Computed values

Crystal	Space group	Theory	Remark	Mixing enthalpy with respect to C2221 GaPO₄ and C2221 AlPO₄ [meV/atom]
AlGaP2O8	C2	DFT-HSE06	doubtful: it includes the strain energy of another functional's geometry	0.240